Crystal & Symmetry & System & Method & Remark & Result \\
\hline
a 5-atom Ta cluster on Si(111), with one CH3 on each top Si atom & - & lowest form found, unreacted with the surface & rev-vdW-DF2 & the same calculation in r2SCAN+rVV10 missed its lab check; rests on an intact structure that is metastable against reacting with the surface & energy per atom relative to the bulk metal 3.35 eV; cohesive energy per atom of the adsorbed cluster, including its bonding to the surface, vs. free atoms (positive = bound) 4.90 eV; fragmentation energy into adsorbed clusters of 3 and 2 atoms 7.47 eV \\
monoclinic InGaZnO$_4$ & P2/m, No. 10 & mercury-for-gallium substitution, ordered cations, ground-state configuration in each charge state & HSE06 hybrid DFT & not checked against measurements & hydrostatic strain-induced shift in formation energy for charge state q = -1 at ΔV/V = -1.5%, with E$_F$ at the valence band maximum 206 meV; hydrostatic strain-induced shift in formation energy for charge state q = -1 at ΔV/V = +1.5%, with E$_F$ at the valence band maximum -203 meV; strain-induced shift in formation energy under -2% in-plane biaxial strain on (001), q = -1, E$_F$ = E$_{VBM}$ 318 meV; strain-induced shift in formation energy under +2% in-plane biaxial strain on (001), q = -1, E$_F$ = E$_{VBM}$ -291 meV; ΔE^f (q = -1, E$_F$ = E$_v$, σ ∥ [100], ε = -1%) 22 meV; ΔE^f (q = -1, E$_F$ = E$_v$, σ ∥ [100], ε = +1%) -23 meV \\
gas-phase dissociative ionization e⁻ + Co(MeCp)(CO) → Co(CO)⁺ + MeCp + 2 e⁻ & - & - & PBE0-D3(BJ)//ωB97X-D3(BJ) & not checked against measurements & minimum energy thermochemically required for the reaction at 0 K 10.55 eV \\
beta-Si3N4 & P63/m & Ta on Si's site, charge +1, atom: N with 2 Si at 1.75 Å and 1 Ta at 1.92 Å, 1.9 Å from the defect & r2SCAN meta-GGA & - & ground-state Bader charge of N -1.99 e; Δq$_{Bader}$(N) relative to the pristine bulk 0.32 e \\
α-quartz GeO$_2$ & P3$_1$21, No. 152 & silicon interstitial & HSE06 hybrid DFT & a lower state may be missing; the host's gap may be too narrow; the guest may have taken a host atom's site; this method missed its lab check & (2+/4+) level relative to the valence band maximum 1.69 eV; (2+/4+) level's depth below the conduction band minimum 4.16 eV \\
Mo(110)-(2×1) with 0.5 ML of O in threefold hollow sites & - & C atom (bonded to 3 H and N; one of 8 alike) of intact adsorbed Sn(NMe2)4, adsorbate coverage of 0.89 per nm² & PBEsol ΔSCF on r2SCAN+rVV10 geometries & its lab check passed, but had no case like this; the hole is probably overscreened in this small cell; a charge-transfer final state, so the main line may lie higher & C 1s BE (vs. E$_F$, one-point calibration to experiment) 285.82 eV \\
Σ77 (8-23)[11-2] symmetric tilt grain boundary in fcc Ir & - & - & DFT (PBEsol) & not checked against measurements & work of separation of the interface 4.97 J/m² \\
gaseous MoOBr2⁺ & - & doublet, cation of: dibromooxomolybdenum & ωB97X-D3(BJ) & - & zero-point vibrational energy 0.145 eV \\